Computed values

Cu1 Fe5 Se6 (space group R-3), +0.5% biaxial strain in the (0001) plane by GGA-PBEsol → N(E) within ~0.4 eV of E_F 0.995 states/eV per atom, spin polarization near the Fermi level -37.52 %, max. atomic spin moment m_s 2.556 μB